Task: estimate the r²SCAN result for Ti₇SiN₈ [Fm3̄m].
Answer: superconducting pairing gap 2.0 meV, spread in the pairing gap Δ 45 %, London penetration depth λ_L 49 nm, coherence length in the superconducting state 27 nm, electronic heat capacity coefficient renormalised by electron-phonon coupling 32 mJ/(K² mol of formula units) and N(E_F) for both spins 0.48 per eV per atom

Task: estimate the r²SCAN result for SrAu2Si2 [I4/mmm].
Answer: superconducting pairing gap 0.099 meV, London penetration depth λ_L 42 nm, coherence length in the superconducting state 1300 nm, electronic heat capacity coefficient renormalised by electron-phonon coupling 5.2 mJ/(K² mol of formula units), N(E_F) for both spins 0.30 per eV per atom and free-carrier plasma frequency 5.7 eV